[WC] ordered Ta0.5Nb0.5C (space group P-6m2): density of states within about 0.2 eV of the Fermi energy = 0.434 states/eV per atom, average Fermi velocity = 6.168 10⁵ m/s